Calculated properties

MoMnFeAl (space group F-43m, cubic) / rev-vdW-DF2 / density of states within about 0.2 eV of the Fermi level 0.402 states/eV per atom / mean Fermi velocity 2.048 10⁵ m/s